Relaxed structures from a DFT study of a Ge vacancy near the interface of HfO2 on Ge(001)

They can include metastable forms and reference structures, such as a clean host or a free molecule. Learned potentials proposed many of the starting structures, and made any amorphous part.

A periodic cell (Ge87H4Hf37O86, charge -2), relaxed in r2SCAN:
214
Lattice="11.3521 0 0 0 11.3521 0 -0.0988 -0.4446 27.7928" pbc="T T T"
Ge 0.366 2.419 0.497
Ge 8.181 5.496 0.534
Ge 5.885 7.917 0.489
Ge 11.142 8.736 0.505
Ge 2.668 0.029 0.629
Ge 5.139 3.21 0.645
Ge 3.313 4.978 0.597
Ge 8.828 11.258 0.701
Ge 9.851 6.994 1.71
Ge 7.111 9.755 1.722
Ge 4.237 1.353 1.94
Ge 1.493 4.075 1.935
Ge 4.226 6.856 1.934
Ge 6.959 4.066 2.047
Ge 1.341 9.875 2.021
Ge 10.118 1.372 2.096
Ge 11.334 5.583 3.184
Ge 5.704 11.203 3.217
Ge 2.822 8.379 3.295
Ge 8.514 8.392 3.276
Ge 8.526 2.726 3.382
Ge 2.819 2.667 3.458
Ge 5.669 5.576 3.473
Ge 0.047 11.249 3.555
Ge 7.113 1.235 4.729
Ge 9.958 4.206 4.738
Ge 1.403 6.947 4.705
Ge 4.282 9.816 4.707
Ge 4.247 4.119 4.835
Ge 7.121 7.024 4.802
Ge 9.903 9.78 4.798
Ge 1.467 1.309 4.939
Ge 5.718 2.684 6.177
Ge 0.012 2.788 6.23
Ge 2.823 5.568 6.192
Ge 8.566 5.609 6.207
Ge 0.015 8.366 6.17
Ge 5.686 8.436 6.196
Ge 2.92 11.213 6.248
Ge 8.501 11.214 6.207
Ge 9.931 1.319 7.597
Ge 7.122 4.154 7.583
Ge 4.243 7.009 7.605
Ge 1.449 9.774 7.603
Ge 4.346 1.291 7.663
Ge 1.448 4.181 7.673
Ge 9.986 7.001 7.67
Ge 7.107 9.827 7.661
Ge 0.02 -0.127 8.988
Ge 2.925 2.749 9.044
Ge 8.548 2.761 9.027
Ge 5.691 5.583 8.999
Ge 5.717 -0.135 9.123
Ge 0.089 5.636 9.113
Ge 2.844 8.401 9.086
Ge 8.549 8.422 9.077
Ge 1.486 1.256 10.367
Ge 10.007 4.163 10.436
Ge 7.027 7.074 10.448
Ge 7.19 1.316 10.472
Ge 4.246 4.264 10.498
Ge 4.309 9.756 10.531
Ge 10.005 9.841 10.512
Ge 1.523 6.987 10.628
Ge 0.145 2.715 11.778
Ge 5.707 2.761 11.798
Ge 8.526 5.652 11.767
Ge 2.801 -0.184 11.882
Ge 8.628 -0.049 11.952
Ge 0.127 8.513 12.031
Ge 5.45 8.161 12.082
Ge 3.167 5.84 12.155
Ge 4.174 1.4 13.133
Ge 6.985 9.923 13.115
Ge 7.25 4.098 13.171
Ge 1.464 4.238 13.167
Ge 10.187 1.343 13.32
Ge 9.934 7.032 13.286
Ge 1.714 9.704 13.624
Ge 5.714 5.767 14.312
Ge 10.926 5.129 14.422
Ge 5.566 0.012 14.49
Ge 9.251 3.293 14.503
Ge 8.232 8.387 14.535
Ge 2.714 2.696 14.635
O 6.968 7.078 14.764
Ge 0.452 0.214 14.992
Ge 3.843 7.455 15.428
O 4.461 10.344 15.381
H 6.35 0.915 15.495
O 1.65 1.496 15.64
O 3.774 3.37 15.833
H -0.02 5.392 15.861
O 5.989 5.175 16.09
O 8.995 2.859 16.273
O 3.164 6.011 16.404
O 2.666 8.497 16.38
O 8.198 8.644 16.353
O 10.841 -0.048 16.488
O 5.087 8.109 16.692
O 8.557 5.827 16.834
Hf 6.735 7.007 16.887
O 11.282 8.155 17.068
O 7.981 0.326 17.188
Hf 7.607 4.013 17.307
Hf 4.014 9.947 17.302
O 4.264 0.722 17.452
O 5.808 3.078 17.547
Hf 4.084 4.467 17.534
O 2.026 10.669 17.525
Hf 1.704 7.085 17.561
Hf 6.242 1.125 17.945
Hf 2.341 1.308 17.907
Hf 9.777 1.542 17.945
O 2.208 3.364 17.933
O 0.184 5.759 17.86
Hf 9.832 6.961 18.115
Hf 8.095 9.867 18.131
Hf 0.16 9.979 18.135
O 6.034 10.254 18.171
O 5.538 5.907 18.406
O 7.675 7.611 18.593
O 0.427 1.234 18.662
O 8.051 2.35 18.716
O 10.359 3.468 18.797
O 2.694 5.674 18.825
O 9.699 -0.247 18.855
O 1.594 8.367 19.047
O 9.825 8.838 18.986
Hf 0.842 4.274 19.13
O 7.837 4.821 19.058
O 3.871 9.796 19.445
O 5.703 0.965 19.843
O 4.201 3.767 19.814
O 2.796 1.123 19.885
O 10.017 6.266 19.962
Hf 6.716 6.36 19.967
O 7.665 10.211 20.117
O 0.465 10.386 20.116
Hf 9.01 3.821 20.419
O 5.97 8.161 20.538
Hf 5.62 10.225 20.471
O 1.2 3.002 20.714
O 10.102 1.648 20.846
Hf 3.315 5.463 20.776
Hf 2.369 9.148 20.758
Hf 0.825 0.984 20.911
Hf 4.394 2.092 20.889
O 1.17 5.517 20.861
Hf 9.547 10.247 20.896
O 3.303 7.383 21.289
O 7.847 5.361 21.355
O 5.294 5.761 21.476
O 10.398 4.41 21.768
Hf 10.794 6.66 21.802
O 9.405 8.474 21.853
O 8.02 2.956 22.047
O 0.782 8.273 22.004
O 4.154 9.584 21.968
O 1.928 10.841 22.052
O 5.371 0.335 22.237
O 10.787 -0.312 22.381
O 8.313 0.032 22.401
O 3.141 1.758 22.439
Hf 5.114 7.759 22.386
O 5.259 3.13 22.532
Hf 0.881 3.995 22.514
O 2.932 4.429 22.473
Hf 9.459 1.649 22.764
Hf 6.725 4.485 22.761
O 6.687 9.172 22.841
O 0.313 1.992 23.049
Hf 3.586 -0.117 23.304
O 6.706 6.68 23.346
O 9.486 6.426 23.378
Hf 0.598 9.721 23.416
O 0.652 5.819 23.46
Hf 8.338 8.172 23.675
Hf 6.724 -0.27 23.754
Hf 3.672 3.232 23.925
O 2.495 9.67 24.166
O 4.551 7.475 24.316
O 9.624 3.399 24.421
O 10.337 8.922 24.433
O 1.646 3.657 24.559
O 9.813 0.95 24.743
O 7.23 1.509 24.693
O 7.337 4.604 24.682
O 4.947 10.509 24.67
O 2.851 1.369 24.83
O 4.781 4.698 24.76
O 8.052 9.926 24.893
Hf 0.835 1.65 25.03
O 0.461 -0.365 25.141
Hf 9.286 5.375 25.059
Hf 6.022 6.267 25.262
Hf 1.373 5.7 25.39
O 8.059 7.026 25.465
Hf 3.615 8.81 25.588
Hf 9.839 10.473 25.628
Hf 8.652 2.288 25.797
O 2.145 7.472 25.754
O 10.945 5.709 26.132
O 5.213 7.775 26.647
O 11.018 2.324 26.654
O 2.545 4.824 26.823
O 8.633 4.091 26.94
O 8.639 0.465 27.013
H 5.536 2.369 27.033
H 0.399 7.932 27.001
O 3.304 9.94 27.214
O 1.488 0.81 27.637
O 6.7 6.011 27.594
O 9.935 9.658 27.617

A periodic cell (Ge87H4Hf37O86, charge -4), relaxed in r2SCAN:
214
Lattice="11.3521 0 0 0 11.3521 0 -0.0988 -0.4446 27.7928" pbc="T T T"
Ge 0.356 2.418 0.492
Ge 8.167 5.496 0.527
Ge 5.871 7.917 0.484
Ge 11.128 8.738 0.502
Ge 2.656 0.025 0.63
Ge 5.122 3.209 0.637
Ge 3.299 4.978 0.594
Ge 8.819 11.259 0.698
Ge 9.837 6.994 1.707
Ge 7.097 9.757 1.717
Ge 4.226 1.352 1.939
Ge 1.483 4.072 1.935
Ge 4.21 6.856 1.927
Ge 6.945 4.065 2.041
Ge 1.324 9.876 2.021
Ge 10.109 1.374 2.094
Ge 11.325 5.585 3.184
Ge 5.694 11.204 3.219
Ge 2.811 8.385 3.291
Ge 8.5 8.395 3.273
Ge 8.518 2.73 3.381
Ge 2.809 2.667 3.46
Ge 5.656 5.579 3.467
Ge 0.036 11.253 3.559
Ge 7.105 1.238 4.73
Ge 9.949 4.211 4.74
Ge 1.393 6.955 4.705
Ge 4.264 9.822 4.709
Ge 4.239 4.123 4.834
Ge 7.104 7.029 4.8
Ge 9.89 9.782 4.8
Ge 1.456 1.313 4.945
Ge 5.712 2.692 6.179
Ge 0.006 2.795 6.238
Ge 2.819 5.576 6.192
Ge 8.557 5.62 6.203
Ge 0.003 8.373 6.175
Ge 5.669 8.439 6.196
Ge 8.491 11.218 6.213
Ge 2.911 11.225 6.258
Ge 9.926 1.322 7.604
Ge 7.123 4.16 7.585
Ge 4.234 7.013 7.617
Ge 1.436 9.784 7.609
Ge 4.342 1.305 7.674
Ge 1.452 4.192 7.678
Ge 9.973 7.004 7.676
Ge 7.089 9.825 7.661
Ge 0.008 -0.118 8.998
Ge 8.545 2.766 9.033
Ge 5.693 5.588 9.005
Ge 5.71 -0.133 9.127
Ge 2.938 2.778 9.061
Ge 0.092 5.651 9.108
Ge 2.824 8.407 9.089
Ge 8.533 8.429 9.079
Ge 1.491 1.279 10.36
Ge 10.003 4.189 10.435
Ge 7.168 1.33 10.477
Ge 4.276 4.281 10.538
Ge 7.021 7.072 10.47
Ge 4.286 9.773 10.531
Ge 9.974 9.847 10.521
Ge 1.504 7.002 10.646
Ge 0.16 2.736 11.767
Ge 5.762 2.784 11.828
Ge 8.527 5.635 11.773
Ge 2.768 -0.177 11.876
Ge 8.633 -0.018 11.957
Ge 0.122 8.562 12.025
Ge 5.416 8.174 12.073
Ge 3.203 5.896 12.16
Ge 4.186 1.397 13.106
Ge 6.989 9.912 13.109
Ge 7.351 4.072 13.249
Ge 1.511 4.255 13.157
Ge 10.289 1.293 13.335
Ge 9.941 7.029 13.268
Ge 1.8 9.625 13.646
Ge 5.699 5.558 14.311
Ge 10.953 5.119 14.396
Ge 5.561 0.003 14.481
Ge 9.349 3.226 14.465
Ge 8.19 8.319 14.513
Ge 2.742 2.689 14.628
O 6.883 7.061 14.755
Ge 0.519 0.148 14.972
Ge 3.828 7.544 15.355
O 4.448 10.367 15.406
H 6.334 0.92 15.485
O 1.672 1.499 15.646
H 0.011 5.403 15.83
O 3.787 3.34 15.861
O 6.043 5.113 16.163
O 9.024 2.842 16.262
O 8.182 8.629 16.337
O 3.19 6.021 16.41
O 10.867 -0.054 16.478
O 2.659 8.527 16.451
O 8.576 5.829 16.829
O 5.088 8.143 16.755
Hf 6.693 7.003 16.858
O 11.276 8.153 17.06
O 7.973 0.318 17.176
Hf 7.625 4.013 17.258
Hf 4.017 9.941 17.318
O 4.272 0.733 17.479
Hf 4.086 4.488 17.526
Hf 1.729 7.077 17.548
O 5.823 3.07 17.583
O 2.025 10.688 17.562
Hf 2.349 1.327 17.863
Hf 9.787 1.542 17.917
O 2.201 3.382 17.939
O 0.184 5.765 17.857
Hf 6.252 1.132 17.957
Hf 9.831 6.958 18.091
Hf 8.088 9.855 18.109
Hf 0.162 9.969 18.103
O 6.038 10.263 18.208
O 5.478 5.934 18.435
O 7.661 7.605 18.573
O 0.433 1.262 18.663
O 8.077 2.334 18.726
O 9.707 -0.261 18.819
O 10.355 3.479 18.788
O 2.68 5.675 18.84
O 7.792 4.808 19.032
O 9.819 8.826 18.996
Hf 0.837 4.286 19.124
O 1.586 8.35 19.057
O 3.869 9.808 19.465
O 4.194 3.775 19.835
O 5.714 0.975 19.865
O 2.793 1.142 19.876
O 9.998 6.236 19.948
Hf 6.701 6.368 19.939
O 7.68 10.214 20.113
O 0.454 10.385 20.101
Hf 8.993 3.829 20.379
O 5.971 8.17 20.54
Hf 5.631 10.232 20.468
O 1.197 3.012 20.718
Hf 2.361 9.148 20.744
O 10.107 1.629 20.83
Hf 3.31 5.466 20.777
Hf 0.83 0.988 20.869
Hf 4.38 2.093 20.879
O 1.158 5.524 20.871
Hf 9.564 10.237 20.86
O 7.838 5.367 21.331
O 3.298 7.389 21.291
O 5.288 5.767 21.481
O 10.382 4.396 21.763
Hf 10.777 6.65 21.783
O 9.397 8.469 21.845
O 8.013 2.958 22.026
O 0.766 8.269 22.001
O 4.151 9.588 21.975
O 1.919 10.844 22.041
O 5.366 0.339 22.25
O 10.772 -0.322 22.373
O 8.296 0.046 22.41
O 3.139 1.76 22.444
Hf 5.11 7.764 22.377
O 5.251 3.142 22.538
Hf 0.866 3.995 22.51
O 2.92 4.44 22.484
Hf 9.458 1.652 22.738
Hf 6.726 4.491 22.736
O 6.682 9.178 22.841
O 0.302 1.993 23.053
Hf 3.577 -0.119 23.293
O 6.7 6.684 23.342
O 9.47 6.422 23.367
Hf 0.583 9.722 23.401
O 0.629 5.818 23.46
Hf 8.332 8.174 23.664
Hf 6.717 -0.264 23.754
Hf 3.666 3.238 23.924
O 2.477 9.676 24.165
O 4.544 7.477 24.309
O 9.601 3.399 24.413
O 10.326 8.923 24.429
O 1.633 3.66 24.56
O 9.777 0.95 24.728
O 7.18 1.511 24.723
O 7.317 4.607 24.667
O 4.931 10.5 24.672
O 2.844 1.376 24.835
O 4.752 4.702 24.793
O 8.039 9.923 24.895
Hf 0.833 1.655 25.024
Hf 9.271 5.375 25.049
O 0.442 -0.357 25.13
Hf 6.009 6.268 25.255
Hf 1.357 5.7 25.385
O 8.051 7.025 25.46
Hf 3.607 8.816 25.577
Hf 9.826 10.479 25.619
O 2.139 7.47 25.741
Hf 8.628 2.286 25.787
O 10.926 5.714 26.126
O 11.011 2.322 26.645
O 5.203 7.779 26.64
O 2.506 4.825 26.83
O 8.616 4.09 26.931
O 8.631 0.469 27.011
H 5.521 2.369 27.026
H 0.391 7.934 27.002
O 3.288 9.934 27.211
O 1.479 0.808 27.632
O 6.686 6.011 27.584
O 9.924 9.661 27.607

A periodic cell (Ge87H4Hf37O86, charge -1, net moment 1 μB), relaxed in r2SCAN:
214
Lattice="11.3521 0 0 0 11.3521 0 -0.0988 -0.4446 27.7928" pbc="T T T"
Ge 0.364 2.418 0.496
Ge 8.184 5.497 0.534
Ge 5.884 7.918 0.491
Ge 11.141 8.738 0.496
Ge 2.669 0.028 0.627
Ge 5.144 3.211 0.643
Ge 3.315 4.978 0.594
Ge 8.824 11.261 0.697
Ge 9.853 6.996 1.704
Ge 7.108 9.757 1.719
Ge 4.237 1.355 1.934
Ge 1.493 4.078 1.93
Ge 4.223 6.857 1.935
Ge 6.962 4.067 2.046
Ge 1.339 9.876 2.015
Ge 10.115 1.373 2.095
Ge 11.334 5.587 3.175
Ge 5.703 11.206 3.209
Ge 2.818 8.383 3.291
Ge 8.515 8.394 3.266
Ge 2.819 2.67 3.448
Ge 8.527 2.727 3.381
Ge 5.672 5.577 3.47
Ge 0.046 11.25 3.549
Ge 7.11 1.235 4.723
Ge 9.962 4.209 4.731
Ge 1.396 6.952 4.699
Ge 4.28 9.822 4.698
Ge 4.246 4.12 4.826
Ge 7.125 7.027 4.794
Ge 9.898 9.782 4.789
Ge 1.466 1.316 4.929
Ge 5.719 2.685 6.166
Ge 0.011 2.791 6.222
Ge 2.82 5.571 6.176
Ge 8.571 5.612 6.197
Ge 0.006 8.374 6.161
Ge 5.686 8.439 6.181
Ge 2.917 11.22 6.236
Ge 8.501 11.218 6.199
Ge 9.93 1.324 7.588
Ge 7.132 4.15 7.564
Ge 4.239 7.014 7.581
Ge 1.435 9.792 7.583
Ge 7.102 9.827 7.647
Ge 4.342 1.298 7.652
Ge 1.449 4.187 7.659
Ge 9.983 7.005 7.666
Ge 0.016 -0.114 8.985
Ge 2.918 2.756 9.033
Ge 8.552 2.762 9.021
Ge 5.693 5.579 8.957
Ge 2.826 8.411 9.043
Ge 5.724 -0.127 9.104
Ge 0.087 5.634 9.103
Ge 8.548 8.436 9.07
Ge 1.479 1.277 10.365
Ge 10.005 4.171 10.433
Ge 7.038 7.037 10.412
Ge 7.19 1.317 10.462
Ge 4.292 4.244 10.464
Ge 4.255 9.794 10.476
Ge 10.005 9.847 10.508
Ge 1.511 7.021 10.597
Ge 0.161 2.751 11.779
Ge 5.721 2.752 11.805
Ge 8.521 5.645 11.772
Ge 2.786 -0.165 11.878
Ge 8.617 -0.058 11.941
Ge 5.45 8.205 11.942
Ge 3.18 5.843 12.045
Ge 0.122 8.521 12.04
Ge 4.176 1.398 13.129
Ge 6.965 9.902 13.126
Ge 7.265 4.082 13.181
Ge 1.499 4.272 13.204
Ge 10.193 1.346 13.314
Ge 9.927 7.03 13.283
Ge 1.708 9.727 13.629
Ge 10.932 5.142 14.434
Ge 5.707 5.699 14.351
Ge 5.544 -0.006 14.492
Ge 9.268 3.285 14.514
Ge 8.205 8.353 14.531
Ge 2.737 2.695 14.648
O 6.921 7.062 14.742
Ge 0.451 0.225 15.001
Ge 3.829 7.432 15.441
O 4.428 10.328 15.366
H 6.366 0.869 15.483
O 1.649 1.509 15.632
O 3.802 3.371 15.833
H -0.032 5.419 15.875
O 5.992 5.152 16.109
O 9.001 2.859 16.274
O 8.169 8.637 16.334
O 3.159 5.995 16.414
O 2.651 8.483 16.371
O 10.84 -0.046 16.486
O 5.076 8.095 16.681
O 8.547 5.825 16.817
Hf 6.729 6.998 16.893
O 11.275 8.141 17.07
O 7.978 0.325 17.192
Hf 7.609 4.004 17.321
Hf 4.005 9.939 17.305
O 4.261 0.711 17.443
O 2.021 10.662 17.518
O 5.807 3.069 17.561
Hf 4.084 4.455 17.56
Hf 1.695 7.075 17.569
Hf 2.341 1.297 17.928
O 2.212 3.353 17.932
O 0.179 5.746 17.861
Hf 6.236 1.114 17.953
Hf 9.777 1.537 17.958
Hf 9.825 6.947 18.121
Hf 8.09 9.861 18.132
Hf 0.156 9.967 18.142
O 6.026 10.243 18.16
O 5.537 5.902 18.41
O 7.668 7.608 18.587
O 0.425 1.228 18.666
O 8.05 2.351 18.722
O 10.358 3.462 18.802
O 2.689 5.665 18.833
O 9.697 -0.256 18.855
O 1.587 8.365 19.047
O 9.816 8.83 18.973
Hf 0.843 4.263 19.136
O 7.855 4.835 19.056
O 3.865 9.786 19.442
O 5.698 0.954 19.846
O 4.199 3.76 19.815
O 2.797 1.111 19.892
O 10.016 6.269 19.969
Hf 6.714 6.357 19.976
O 7.657 10.207 20.11
O 0.459 10.379 20.12
Hf 9.007 3.817 20.428
O 5.968 8.155 20.539
Hf 5.612 10.216 20.473
O 1.199 2.993 20.717
O 10.096 1.638 20.845
Hf 3.311 5.458 20.784
Hf 2.364 9.142 20.764
Hf 0.819 0.976 20.924
Hf 4.396 2.085 20.9
O 1.166 5.508 20.865
Hf 9.539 10.248 20.902
O 3.298 7.378 21.293
O 7.84 5.351 21.358
O 5.292 5.757 21.479
O 10.395 4.404 21.77
Hf 10.794 6.658 21.807
O 9.402 8.475 21.854
O 0.781 8.268 22.008
O 4.149 9.579 21.968
O 8.016 2.949 22.051
O 1.924 10.835 22.057
O 5.364 0.331 22.237
O 10.784 -0.315 22.385
O 8.309 0.024 22.398
O 3.135 1.755 22.442
Hf 5.109 7.754 22.392
O 5.256 3.124 22.534
Hf 0.878 3.99 22.518
O 2.928 4.425 22.479
Hf 9.453 1.642 22.767
Hf 6.721 4.477 22.77
O 6.681 9.168 22.84
O 0.309 1.986 23.048
Hf 3.58 -0.12 23.309
O 6.703 6.674 23.349
O 9.482 6.425 23.378
Hf 0.594 9.716 23.422
O 0.647 5.814 23.465
Hf 8.333 8.169 23.676
Hf 6.718 -0.274 23.755
Hf 3.668 3.227 23.93
O 2.492 9.665 24.169
O 4.548 7.47 24.32
O 9.629 3.398 24.423
O 10.332 8.918 24.435
O 1.642 3.652 24.562
O 9.811 0.95 24.745
O 7.232 1.508 24.683
O 7.342 4.597 24.689
O 4.944 10.505 24.672
O 2.846 1.364 24.832
O 4.788 4.691 24.753
O 8.047 9.924 24.893
Hf 0.829 1.647 25.03
O 0.456 -0.369 25.144
Hf 9.289 5.376 25.059
Hf 6.022 6.263 25.264
Hf 1.371 5.698 25.392
O 8.057 7.023 25.468
Hf 3.611 8.805 25.59
Hf 9.833 10.472 25.628
Hf 8.647 2.292 25.793
O 2.139 7.471 25.761
O 10.945 5.708 26.14
O 11.015 2.323 26.656
O 5.209 7.768 26.651
O 2.558 4.823 26.817
O 8.634 4.091 26.946
O 8.632 0.466 27.013
H 5.543 2.37 27.032
H 0.4 7.938 26.992
O 3.306 9.936 27.219
O 1.485 0.808 27.642
O 6.7 6.011 27.604
O 9.93 9.659 27.62

A periodic cell (Ge87H4Hf37O86, charge -4), relaxed in r2SCAN:
214
Lattice="11.3521 0 0 0 11.3521 0 -0.0988 -0.4446 27.7928" pbc="T T T"
Ge 0.344 2.427 0.478
Ge 8.147 5.49 0.522
Ge 5.859 7.916 0.48
Ge 11.098 8.73 0.482
Ge 2.651 0.028 0.594
Ge 5.093 3.207 0.643
Ge 3.276 4.974 0.639
Ge 8.785 11.263 0.699
Ge 9.805 6.991 1.69
Ge 7.065 9.756 1.711
Ge 4.189 1.348 1.933
Ge 1.444 4.064 1.95
Ge 4.19 6.866 1.926
Ge 6.917 4.064 2.032
Ge 1.306 9.877 1.976
Ge 10.085 1.378 2.078
Ge 11.271 5.579 3.172
Ge 5.647 11.195 3.204
Ge 2.767 8.381 3.271
Ge 8.464 8.387 3.255
Ge 8.475 2.718 3.364
Ge 2.759 2.643 3.455
Ge 5.617 5.57 3.458
Ge -0.001 11.232 3.52
Ge 7.05 1.231 4.707
Ge 9.89 4.203 4.723
Ge 1.333 6.955 4.675
Ge 4.216 9.812 4.691
Ge 4.182 4.112 4.809
Ge 7.059 7.026 4.776
Ge 9.845 9.779 4.771
Ge 1.392 1.289 4.922
Ge 2.74 5.555 6.148
Ge 11.297 8.365 6.146
Ge 5.642 2.677 6.15
Ge 11.279 2.769 6.207
Ge 8.481 5.607 6.179
Ge 5.621 8.428 6.178
Ge 2.835 11.19 6.227
Ge 8.43 11.208 6.18
Ge 4.253 1.285 7.619
Ge 9.838 1.311 7.581
Ge 7.045 4.144 7.557
Ge 1.366 4.172 7.628
Ge 4.157 6.99 7.555
Ge 9.894 6.998 7.63
Ge 1.356 9.774 7.595
Ge 7.034 9.825 7.641
Ge 11.272 -0.118 8.973
Ge 2.8 2.712 8.999
Ge 8.447 2.756 9.011
Ge -0.031 5.601 9.047
Ge 5.588 5.563 8.958
Ge 2.758 8.363 9.033
Ge 5.615 -0.134 9.073
Ge 8.499 8.447 9.057
Ge 1.413 1.228 10.372
Ge 7.044 1.333 10.441
Ge 4.194 4.166 10.437
Ge 9.905 4.162 10.429
Ge 6.994 7.009 10.366
Ge 1.286 7.054 10.531
Ge 4.108 9.845 10.455
Ge 9.964 9.816 10.533
Ge -0.004 2.649 11.759
Ge 2.748 5.583 11.844
Ge 8.449 5.629 11.774
Ge 5.529 8.367 11.796
Ge 8.57 0.024 11.861
Ge 5.592 2.708 11.874
Ge 2.428 10.927 11.942
Ge 0.228 8.702 12.125
Ge 3.945 1.232 13.029
Ge 6.992 9.95 13.061
Ge 1.298 4.129 13.225
Ge 7.216 4.054 13.204
Ge 9.914 7.069 13.196
Ge 3.997 7.073 13.332
Ge 10.178 1.209 13.397
Ge 5.785 5.7 14.246
Ge 5.452 -0.065 14.396
Ge 10.779 5.128 14.412
Ge 9.203 3.209 14.52
Ge 8.176 8.377 14.487
Ge 2.647 2.592 14.629
Ge 2.89 9.188 14.574
O 6.748 7.24 14.704
Ge 0.55 -0.007 15.176
O 4.45 10.111 15.343
H 6.243 0.737 15.455
O 3.807 3.239 15.744
O 1.592 1.552 15.75
H 11.223 5.392 15.841
O 5.752 5.326 16.01
O 8.935 2.965 16.326
O 2.928 5.793 16.269
O 2.66 8.562 16.251
O 8.018 8.808 16.254
O 10.766 0.008 16.644
O 8.448 5.94 16.65
Hf 6.596 7.137 16.832
O -0.019 8.122 17.044
O 7.995 0.458 17.248
Hf 4.037 4.545 17.288
O 4.986 8.065 17.336
O 4.303 0.669 17.401
O 5.882 3.087 17.412
Hf 7.619 4.19 17.416
Hf 1.82 7.049 17.394
Hf 4.037 9.827 17.466
O 2.051 10.681 17.521
Hf 6.225 1.194 17.932
Hf 2.406 1.309 17.868
O 2.29 3.36 17.941
O 0.257 5.758 17.87
Hf 9.816 1.566 17.978
Hf 9.84 6.925 18.107
Hf 0.197 9.939 18.132
Hf 8.113 9.929 18.11
O 6.071 10.325 18.216
O 5.961 5.611 18.361
O 7.707 7.696 18.513
O 0.506 1.18 18.72
O 8.107 2.561 18.822
O 10.536 3.42 18.811
O 2.866 5.72 18.788
O 9.815 8.895 18.811
O 1.788 8.398 18.943
O 9.663 -0.155 18.98
O 8.472 5.145 18.963
Hf 0.961 4.309 19.118
O 3.908 9.904 19.528
O 5.768 1.014 19.857
O 2.861 1.136 19.881
O 4.275 3.745 19.904
Hf 6.901 6.42 19.908
O 10.265 6.609 20.007
O 7.697 10.173 20.14
O 0.454 10.294 20.131
Hf 9.125 3.766 20.394
O 6.018 8.159 20.501
Hf 5.691 10.258 20.491
O 1.282 2.993 20.734
Hf 3.425 5.443 20.748
Hf 2.401 9.104 20.738
Hf 0.884 0.979 20.82
O 10.18 1.735 20.867
Hf 4.429 2.089 20.914
O 1.301 5.51 20.859
Hf 9.556 10.296 20.923
O 7.919 5.305 21.258
O 3.378 7.376 21.272
O 5.408 5.773 21.419
O 10.502 4.457 21.717
Hf 10.897 6.695 21.843
O 9.467 8.527 21.901
O 4.193 9.571 21.998
O 1.971 10.849 22.019
O 8.094 2.966 22.065
O 0.876 8.288 22.067
O 5.422 0.329 22.238
Hf 5.178 7.751 22.341
O 10.827 -0.232 22.372
O 8.345 0.078 22.406
O 3.196 1.758 22.492
Hf 0.985 3.999 22.504
O 3.026 4.446 22.502
O 5.33 3.146 22.587
Hf 6.801 4.491 22.705
Hf 9.548 1.689 22.785
O 6.74 9.18 22.817
O 0.344 2.051 23.156
Hf 3.626 -0.127 23.279
O 6.759 6.676 23.324
O 9.513 6.417 23.377
Hf 0.62 9.79 23.402
O 0.725 5.813 23.47
Hf 8.375 8.174 23.672
Hf 6.759 -0.264 23.76
Hf 3.753 3.249 23.965
O 2.488 9.738 24.206
O 4.598 7.49 24.287
O 9.567 3.379 24.415
O 10.375 8.955 24.44
O 1.734 3.686 24.588
O 9.667 0.923 24.739
O 7.322 4.606 24.659
O 4.978 10.482 24.657
O 7.072 1.513 24.775
O 2.946 1.398 24.895
O 4.754 4.724 24.897
O 8.057 9.906 24.906
O 0.435 -0.284 25.124
Hf 0.963 1.697 25.086
Hf 9.289 5.363 25.051
Hf 6.034 6.274 25.247
Hf 1.401 5.707 25.399
O 8.084 7.014 25.474
Hf 3.651 8.824 25.558
Hf 9.838 10.492 25.63
O 2.192 7.476 25.746
Hf 8.556 2.28 25.778
O 10.951 5.704 26.108
O 11.035 2.35 26.633
O 5.226 7.791 26.633
O 8.606 4.085 26.936
O 2.475 4.835 26.89
O 8.601 0.479 27.026
H 5.474 2.367 27.027
H 0.327 7.926 26.964
O 3.324 9.943 27.201
O 1.49 0.836 27.603
O 6.67 6.009 27.587
O 9.898 9.668 27.62
